Simulation summary

InSbSTe2 in R3m, As(Te) center (6-fold site), on 1 of 14 sublattice sites
functional: DFT (LDA)
remark: doubtful: it includes the strain energy of another functional's geometry
ΔE_sub: 0.72 eV

InAlAsBi in R3m, Si(As) center, on 1 of 7 sublattice sites
functional: DFT-r2SCAN
ΔE_sub: 1.57 eV

TiNbW2Al12 in Fmmm, Ga(Al) center (next to 8 Al, 1 Nb, 1 Ti and 2 W), on 1 of 24 sublattice sites
functional: DFT-PBEsol
ΔE_sub: 0.12 eV

HfNb2CN2 in P-3m1, Zr substituting for Hf, 1 in 4
functional: optB86b-vdW
remark: doubtful: it includes the strain energy of another functional's geometry
ΔE_sub: 0.05 eV

SrPd5 in P6/mmm, La(Sr) center, on 1 of 6 sublattice sites
functional: AM05
remark: doubtful: it includes the strain energy of another functional's geometry
ΔE_sub: -1.41 eV

CuPt-ordered Ga0.5Al0.5As, Si(Ga) center, on 1 of 7 sublattice sites
functional: r2SCAN+D3(BJ)
remark: doubtful: it includes the strain energy of another functional's geometry
ΔE_sub: 1.84 eV

MoVS4 in P-6m2, Nb(Mo) center, on 1 of 4 sublattice sites
functional: DFT-PBE
remark: doubtful: it includes the strain energy of another functional's geometry
ΔE_sub: -0.41 eV

ordered Si0.875Ge0.125 in P-43m, Ga(Ge) center, on 1 of 4 sublattice sites
functional: TPSS
remark: doubtful: it includes the strain energy of another functional's geometry
ΔE_sub: 0.55 eV

ordered Ge0.5Si0.5O2 in C2221, N(O) center (site 2 of 2), on 1 of 16 sublattice sites
functional: SCAN
remark: doubtful: it includes the strain energy of another functional's geometry
ΔE_sub: 4.87 eV

Ge3N4 in I-43d, Sn(Ge) center, on 1 of 12 sublattice sites
functional: DFT-PBE
ΔE_sub: 0.88 eV

ordered Sc0.25Al0.75N in Cm, Hf(Sc) center (site 2 of 2), on 1 of 4 sublattice sites
functional: WC
remark: doubtful: it includes the strain energy of another functional's geometry
ΔE_sub: 1.77 eV

La6In2CO in P4/mmm, Se(O) center, on 1 of 4 sublattice sites
functional: DFT-r2SCAN
remark: doubtful: it includes the strain energy of another functional's geometry
ΔE_sub: 3.27 eV

ordered MoSe0.5Te1.5 in P3m1, Sb(Te) center (site 3 of 3), on 1 of 12 sublattice sites
functional: PET-OMat-S (machine-learned potential)
remark: doubtful: it includes the strain energy of another functional's geometry
ΔE_sub: 0.89 eV

rhombohedral Sb2Te3, Cl(Te) center (6-fold site), on 1 of 21 sublattice sites
functional: PET-OMAD-S+D3(BJ) (machine-learned potential)
ΔE_sub: -0.63 eV

delafossite AgAlO2 in R-3m, In(Al) center, on 1 of 7 sublattice sites
functional: r2SCAN+rVV10
remark: doubtful: it includes the strain energy of another functional's geometry
ΔE_sub: 4.62 eV

Pb3SnTe4 in P4/mmm, Sb(Pb) center (site 2 of 2), on 1 of 12 sublattice sites
functional: DFT-PBE
remark: doubtful: it includes the strain energy of another functional's geometry
ΔE_sub: 1.25 eV

Hf3Nb3Al2C4 in P-3m1, N(C) center (next to 6 Nb), on 1 of 12 sublattice sites
functional: PET-MAD-S 1.6 (machine-learned potential)
ΔE_sub: -0.78 eV

ordered MoS0.5SeTe0.5 in P3m1, As(Se) center (site 1 of 2), on 1 of 8 sublattice sites
functional: r2SCAN+D3(BJ)
ΔE_sub: 1.44 eV

ordered Ba0.5Sr0.5RuO3 in Amm2, N(O) center (site 2 of 4), on 1 of 18 sublattice sites
functional: MACE-MPA-0 (machine-learned potential)
ΔE_sub: 2.42 eV

Ba6N2SbBi in P-6m2, O(N) center, on 1 of 6 sublattice sites
functional: DFT-PBEsol
remark: doubtful: it includes the strain energy of another functional's geometry
ΔE_sub: -3.35 eV

A15 Nb3Ga in Pm-3n, Cd substituting for Ga, 1 in 8
functional: DFT-PBEsol
ΔE_sub: 1.38 eV

WOs2Al in Fm-3m, Si substituting for Al, 1 in 8
functional: optB86b-vdW
remark: doubtful: it includes the strain energy of another functional's geometry
ΔE_sub: 0.89 eV

chalcopyrite CuInS2 in I-42d, Ag substituting for Cu, 1 in 8
functional: RPBE
remark: doubtful: it includes the strain energy of another functional's geometry
ΔE_sub: 0.25 eV

WSnSe4 in P-6m2, Ta substituting for W, 1 in 4
functional: rev-vdW-DF2
ΔE_sub: -1.23 eV

ordered In0.4Ga0.4Al0.2Sb in C2, Pb(Ga) center (site 2 of 2), on 1 of 6 sublattice sites
functional: PET-OMat-S (machine-learned potential)
ΔE_sub: 0.78 eV

Ge2Sn in P3m1, In substituting for Sn (site 2 of 2), 1 in 8
functional: AM05
remark: doubtful: it includes the strain energy of another functional's geometry
ΔE_sub: 0.30 eV

cristobalite-type BPO4, Si(P) center, on 1 of 5 sublattice sites
functional: DFT-PBE
ΔE_sub: 1.18 eV

VSe2 in P-3m1, As(Se) center, doped at 1 in 16, biaxially strained by +1.5% in the (0001) plane
functional: DFT-r2SCAN
remark: doubtful: it includes the strain energy of another functional's geometry
ΔE_sub: 1.26 eV

SnPt2Se6 in C2/m, Cl substituting for Se (next to 3 Pt), 1 in 18
functional: vdW-DF-cx
remark: doubtful: it includes the strain energy of another functional's geometry
ΔE_sub: 0.14 eV

RuCuAl in F-43m, Ga(Al) center, on 1 of 8 sublattice sites
functional: MACE-MPA-0 (machine-learned potential)
ΔE_sub: 0.27 eV

GaAl5N6 in R3, Si substituting for Al (site 3 of 3), 1 in 20
functional: SevenNet-l3i5 (machine-learned potential)
ΔE_sub: 0.90 eV

PbSiO3 in Pm-3m, F(O) center, on 1 of 24 sublattice sites
functional: SevenNet-0 (machine-learned potential)
ΔE_sub: -0.54 eV